First-principles data

| Formula | Symmetry | Case | Functional | Result |
|---|---|---|---|---|
| Y10PN | P2/m | - | optB88-vdW | density of states within about 0.4 eV of the Fermi level 1.208 states/eV per atom |
| Co3AlGa2 | P-3m1 | - | DFT (LDA) | density of states within about 0.4 eV of the Fermi level 0.594 states/eV per atom |
| LuPtP | Amm2 | - | DFT (r2SCAN) | density of states within about 0.4 eV of the Fermi level 0.334 states/eV per atom |
| Ti4GeSi7 | P4mm | on the lattice of W4GeSi7 | rev-vdW-DF2 | density of states within about 0.4 eV of the Fermi level 0.889 states/eV per atom |
| ordered PtSi0.5Ge1.5 | Pn-3m | - | rMS-RPBEl | density of states within about 0.4 eV of the Fermi level 0.361 states/eV per atom; energy of mixing from PtSi2 and PtGe2 in the Fm-3m structure 22.51 meV/atom |
| rock salt LaP | - | - | vdW-DF-C09 | density of states within about 0.4 eV of the Fermi level 0.197 states/eV per atom |
| TiAlRu2 | C2/m | - | revTPSS | density of states within about 0.4 eV of the Fermi level 0.625 states/eV per atom |
| TiB | P21/m | - | hybrid DFT (HSE06) | density of states within about 0.4 eV of the Fermi level 0.357 states/eV per atom; highest zone-centre vibration of the computed cell 770.7 cm⁻¹ |
| Ag8SeF6 | R-3 | - | DFT (r2SCAN) | density of states within about 0.4 eV of the Fermi level 0.206 states/eV per atom |
| CaAlSnGe2 | Cm | - | hybrid DFT (HSE06) | density of states within about 0.4 eV of the Fermi level 0.200 states/eV per atom |
| V3C2N | C2/m | - | vdW-DF-cx | density of states within about 0.4 eV of the Fermi level 0.637 states/eV per atom |
| Ga6AsP2Sb3 | C2/m | on the lattice of In6AsP2Sb3 | DFT (PBEsol) | density of states within about 0.4 eV of the Fermi level 0.438 states/eV per atom |